Computed values

Calculations on PrIn2Cl5 in Pnma with r²SCAN and r²SCAN+rVV10 yield an optical permittivity ε_opt of 4.42, an ε_ionic of 23.3, a refractive index n of 2.10, a linear birefringence of 0.058, an optical reflectivity at photon energies below E_g of 0.126 and an electronic polarizability α_e of 28.2 Å³ per formula unit.

With HSE06, we obtain for Mg3SeS2 in Cc an optical permittivity ε_opt of 3.89, a refractive index n of 1.97, a linear birefringence of 0.003, an optical reflectivity at photon energies below E_g of 0.107 and an electronic polarizability α_e of 16.7 Å³ per formula unit.